{"formula": "monoclinic HfO2", "case": "Ba dopant on a Hf site complexed with a Zr dopant on a Hf site, charge -1, spin 1/2, about C1 symmetry, nucleus: Hf with 7 O at 2.00 to 2.74 Å, 2.74 Å from the atom with the most spin", "xc": "r2SCAN on HSE06 geometries", "remark": "this charge is never the stable one; the isotropic part lacks core polarization", "isotropic component of the ¹⁷⁷Hf hyperfine tensor [MHz]": -14.7, "axial part (A∥ − A_iso)/2 of the ¹⁷⁷Hf hyperfine tensor [MHz]": 0.29}